Calculated properties

crystal	symmetry	method	remark	largest atomic moment [μB]	magnetisation [T]	lead of parallel spins over the best other order [meV per magnetic atom]
NaV3(SO4)2(OH)6	R-3m	r²SCAN+U	the magnetic order is undecided	1.56	0.27	0.0
ZnNi4O5	C2/m	r²SCAN+U	-	1.67	0.00	-81